Computed values

Formula	Space group	System	Functional	Result
Ba2GeTe2S2	P2_1/m	-	r2SCAN+rVV10 shifted to the HSE06 gap	refractive index at 589 nm (along b) 2.55; refractive index at 589 nm (perpendicular to the bc plane) 2.66; refractive index at 589 nm (along c) 3.03
KInSe2O6	Pnma	-	r2SCAN shifted to the HSE06 gap	refractive index at long wavelengths 1.80; electronic permittivity 3.25; refractive index at 589 nm 1.84; birefringence at long wavelengths 0.100; birefringence at 589 nm 0.108; Abbe number 36
K2Na2US4	C2/m	-	r2SCAN+rVV10 shifted to the HSE06 gap	onset of direct absorption at 1 per μm 3.09 eV; theoretical onset above band gap 0.22 eV; onset of direct absorption at 10 per μm 3.89 eV; direct absorption at 589 nm 0.00 per μm; efficiency of an ideal solar cell 0.5 μm thick by direct absorption 2.1 %
Rb4Mg3H10	I4/mmm	-	r²SCAN	r2SCAN gap without the coupling 3.43 eV
K3Bi2NpTe6	C2/m	237Np Mössbauer spectrum	r2SCAN+rVV10	isomer shift against NpAl2 (Np) 23 mm/s
VTaC2	R-3m	-	r²SCAN	bulk modulus 291 GPa
AlKTe2	I4/mcm	-	r2SCAN+rVV10	field gradient Vzz (K) 1.98 ×10²¹ V/m²; field gradient's asymmetry (K) 0.00; quadrupole coupling size (K) 2.89 MHz; highest NQR line (K) 1.44 MHz; field gradient Vzz (Al) -0.51 ×10²¹ V/m²; field gradient's asymmetry (Al) 0.00
C9H9CuNO2S	P-1	-	HSE	theoretical band gap 2.64 eV